First-principles data

MgCdHgSe3 in #156, ε_biax = -1.6% in the (11-20) plane | mBJ | directional harmonic mean hole mass ⟨1/mh*⟩⁻¹ 0.350 mₑ
SnSi3C4 in P-43m, +1.6% uniaxial strain along [111] | GGA-PBEsol | directional harmonic mean hole mass ⟨1/mh*⟩⁻¹ 0.617 mₑ | strain energy 3.899 meV per atom | σ_uniaxial (tensile > 0) 6.608 GPa
As2S3 (arsenious sulfide) in #2, -2.25% uniaxial deformation along [100], cell otherwise fixed | PBE+D3(BJ) | directional harmonic mean hole mass ⟨1/mh*⟩⁻¹ 1.252 mₑ | strain energy 1.970 meV per atom | σ_uniaxial (tensile > 0) -1.161 GPa
CdZnGe2O6 in #146 | GGA-PBE | directional harmonic mean hole mass ⟨1/mh*⟩⁻¹ 2.761 mₑ